Simulation summary

1. trigonal AlIn$_{2}$Sb$_{3}$ (P3m1), +2% [11$\bar{2}$0] uniaxial strain, lateral dimensions fixed: PBE E(ε) − E(0) 2.818 meV per atom, uniaxial normal stress (compression negative) 1.332 GPa
2. Sn2SSe3 (P3m1), +1% biaxial strain in the (0001) plane: PET-OMat-S+D3(BJ) (machine-learned potential) E(ε) − E(0) 1.410 meV per atom, avg. in-plane stress (+ = tension) 0.939 GPa
3. rhombohedral NiCo$_{3}$Si$_{4}$ (R3), (11$\bar{2}$0) biaxial strain, ε = -2%: PBEsol (remark: doubtful) E(ε) − E(0) 12.07 meV per atom
4. orthorhombic AlInAsSb (Pmm2), (001) biaxial strain, ε = +1%: PBE+D4 E(ε) − E(0) 1.311 meV per atom, avg. in-plane stress (+ = tension) 0.733 GPa
5. trigonal Zn$_{3}$Cd$_{2}$MgSe$_{6}$ (P31m), +2.4% [1$\bar{1}$00] uniaxial strain, lateral dimensions fixed: PBEsol (remark: doubtful: it includes the strain energy of another functional's geometry) E(ε) − E(0) -3.510 meV per atom
6. monoclinic GeSi$_{2}$O$_{6}$ (C2), (001) biaxial strain, ε = +1%: rigid-ion Morse (force field) E(ε) − E(0) 0.627 meV per atom, avg. in-plane stress (+ = tension) 0.722 GPa
7. TaWCo6 (P4/mmm), -3.6% uniaxial strain along [110], other dimensions held: PET-OMat-S (machine-learned potential) E(ε) − E(0) 23.26 meV per atom, uniaxial normal stress (compression negative) -18.54 GPa
8. GaBNP (P-6m2), -1% biaxial strain in the (0001) plane: PET-OMat-S+D3(BJ) (machine-learned potential) E(ε) − E(0) 5.637 meV per atom, avg. in-plane stress (+ = tension) -5.887 GPa
9. YbMg2Sb2 (P-3m1, no. 164), +0.75% biaxial strain in the (0001) plane: PET-OMat-S (machine-learned potential) (remark: doubtful: it relaxed to a cell whose proportions differ from the given one's by over 8%) E(ε) − E(0) 0.884 meV per atom, avg. in-plane stress (+ = tension) 0.700 GPa
10. AgP2 (P21/c), +1.5% shear strain between [001] and [010]: SevenNet-0 (machine-learned potential) E(ε) − E(0) 0.201 meV per atom, shearing stress 0.229 GPa
11. rhombohedral Zn$_{4}$CdS$_{5}$ (R3m), (0001) biaxial strain, ε = -1.2%: PET-OMAD-S (machine-learned potential) E(ε) − E(0) 2.528 meV per atom, avg. in-plane stress (+ = tension) -1.685 GPa
12. trigonal Al$_{2}$NP (P3m1), (0001) biaxial strain, ε = -1.2%: PBE E(ε) − E(0) 3.224 meV per atom, avg. in-plane stress (+ = tension) -2.740 GPa